Computed values

Compound, Space group, Case, Theory, Result
GeSi5, I-4m2, -0.5% biaxial strain in the (110) plane, DFT-PBEsol, length of lattice vector a 3.874 Å; lattice constant c 16.34 Å; D_calc 2.887 g/cm^3; average distance from each atom to its closest neighbor 2.361 Å; d_min(Ge–first shell) 2.390 Å; maximum distance from Ge to its first-shell neighbors 2.390 Å
vanadium diselenide (VSe2), -, isolated sheet, DFT-PBE, length of lattice vector a 3.353 Å; average distance from each atom to its closest neighbor 2.498 Å; z_max − z_min of the atomic positions 3.156 Å
NbO6RuSr2, "P4/mmm, tetragonal", "ε_[001] = -1%, uniaxial", DFT-PBEsol, length of lattice vector a 5.612 Å; lattice constant c 3.931 Å; D_calc 6.239 g/cm^3; average distance from each atom to its closest neighbor 2.126 Å; d_min(Ru–first shell) 1.966 Å; maximum distance from Ru to its first-shell neighbors 2.012 Å
CuIn2, "Amm2, orthorhombic", at a pressure of 1.5 GPa, DFT-PBEsol, length of lattice vector a 4.205 Å; length of lattice vector b 3.021 Å; lattice constant c 19.61 Å; D_calc 7.816 g/cm^3; average distance from each atom to its closest neighbor 2.719 Å